Computed values

According to HSEsol, B incorporated on the Si sublattice next to interstitial K in α-quartz silicon dioxide (global-minimum configuration found for each charge state) (remark: depends on the cell's size; not checked against measurements) has a lowest principal value of the force dipole tensor at defect charge q = 0 (positive when it dilates the crystal) of -1.6 eV, an intermediate eigenvalue of the elastic dipole tensor in charge state 0 (positive for lattice expansion) of 4.9 eV and a maximum eigenvalue of the elastic dipole tensor P_ij for q = 0 (positive = expansive) of 10.9 eV.
At the r²SCAN on r²SCAN+rVV10 geometries level, a C atom (bonded to O and Mo; C-O 1.14 Å, C-Mo 2.06 Å; one of 2 alike) of intact adsorbed Mo(CO)6 on clean AlN(10-10) (adsorbed at a surface density of 1.08 × 10¹⁴ per cm²) (remark: a bond of the surface opens) shows a Bader charge on C in the ground state of 0.88 e, a Bader charge on C in the core-hole state, including the charge of the hole of 0.36 e, a core-hole-induced increase in the adsorbate's Bader electron count (overestimates CT) of 0.27 and a spread of initial-state C 1s binding-energy shifts over like sites (maximum minus minimum) of 0.07 eV.
According to rev-vdW-DF2, Ni(iPr-amd) adsorbed on Al-terminated Ni2Al3(10-11) (iPr-amd: N,N'-diisopropylacetamidinate) has a Bader net charge Q_ads of -2.56 e, a work function change upon adsorption at one adsorbate per 1.93 nm² of -0.63 eV and an ω_max of the adsorbate (harmonic) of 3110 cm⁻¹.
According to DFT-PBEsol, a 5-atom Mg cluster on bare RuO2(110) (remark: the slab's magnetism may be an artefact; the same calculation in r2SCAN+rVV10 missed its lab check; reactions weren't searched for, so a lower one may exist) has an energy of the surface-bond-breaking configuration relative to the lowest-energy intact configuration of -0.93 eV.